Simulation summary

Task: estimate the DFT-r2SCAN result for Pd substituting for Pt in Pt2Al (Fm-3m) (1 in 16).
Answer: substitutional energy 0.25 eV

Task: estimate the SOGGA result for a substitutional arsenic impurity at the sulfur site (site 2 of 3) in monoclinic Ge$_8$S$_3$Se$_5$ (Pm) (1 in every 6 substituted) (remark: doubtful: it includes the strain energy of another functional's geometry).
Answer: substitutional energy 1.16 eV

Q: What does DFT-PBEsol give for a substitutional magnesium impurity at the zinc site in rhombohedral Sr$_3$ZnPtO$_6$ (R$\bar{3}$c) (1 in every 4 substituted)?
A: The substitutional energy is -2.67 eV.

Task: estimate the r²SCAN+rVV10 result for Cd substituting for Si in SiN2 (Pa-3) (1 in 16).
Answer: substitutional energy 8.31 eV